Calculated properties

At the r2SCAN+rVV10 level, a substitutional copper impurity at the silver site (6-fold site) in Ag₂S (space group Cmcm) (1 of 16 replaced) shows a substitution energy of -0.05 eV.
According to WC, a substitutional bismuth impurity at the germanium site (site 3 of 6) in Ge₆Si₃C (space group Cm) (1 of 18 replaced) (remark: doubtful: it includes the strain energy of another functional's geometry) has a substitution energy of 1.69 eV.
At the DFT-PBEsol level, a substitutional germanium impurity at the aluminum site in AlSi₂O₆ (space group C222) (1 of 4 replaced) shows a substitution energy of 1.43 eV.
At the DFT-PBEsol level, a substitutional antimony impurity at the silicon site in wurtz-stannite MgCu₂SiSe₄ (1 of 4 replaced) (remark: doubtful) shows a substitution energy of 1.65 eV.
At the DFT-r2SCAN level, a substitutional aluminum impurity at the platinum site in Zr₄PtAg (space group P4/mmm) (1 of 4 replaced) shows a substitution energy of 1.88 eV.
At the optB88-vdW level, a substitutional hafnium impurity at the tantalum site (13-fold site) in Ta₃Mn (space group P4/mmm) (1 of 24 replaced) (remark: doubtful: it includes the strain energy of another functional's geometry) shows a substitution energy of 0.20 eV.
At the DFT-HSE06 level, a substitutional palladium impurity at the silicon site in K2NiF4-type Ca₂SiO₄ (space group I4/mmm) (1 of 5 replaced) shows a substitution energy of 8.45 eV.
According to optB88-vdW, a substitutional tin impurity at the aluminum site (5-fold site) in Ba₂In₅Al₃ (space group C222) (1 of 9 replaced) (remark: doubtful: it includes the strain energy of another functional's geometry) has a substitution energy of 0.17 eV.
According to DFT-r2SCAN, a substitutional palladium impurity at the zinc site in Ti₂ZnN MAX phase (1 of 8 replaced) has a substitution energy of -0.31 eV.
At the r2SCAN+rVV10 level, P substituting for N (site 2 of 2) in CdSiN2 (space group Pna21) (1 in 16) shows a substitution energy of 2.39 eV.
According to DFT (LDA), a substitutional calcium impurity at the yttrium site in YNbNi₂Sn₂ (space group R3m) (1 of 4 replaced) (remark: doubtful: it includes the strain energy of another functional's geometry) has a substitution energy of 1.16 eV.
At the DFT-r2SCAN level, a substitutional iodine impurity at the chlorine site in a sheet of ScOCl (1 of 8 replaced) shows a substitution energy of 1.16 eV.